## two-atom system of uncharged Ne and Ba in free space, lowest-energy state found, with respect to the isolated atoms
scalar-relativistic PBE0 results
remark: not checked against measurements
interaction energy (1.2 Å apart): 41.37 eV
interaction energy (1.3 Å apart): 28.83 eV
interaction energy (1.4 Å apart): 20.33 eV
interaction energy (1.5 Å apart): 14.35 eV
interaction energy (1.6 Å apart): 10.07 eV
interaction energy (1.8 Å apart): 4.844 eV

## Cl in place of one Mo atom in the top plane of the stepped Mo(321) surface, Cl relaxes off the site
RPBE on rescaled rev-vdW-DF2 geometries results
remark: the same calculation in rev-vdW-DF2 missed its lab check on pure metals
substitution energy (Cl taken from gaseous HCl minus ½ H2, Mo returned to solid Mo): -1.52 eV
segregation energy (from the like site 4.0 Å deep, negative if this site is favored): -5.88 eV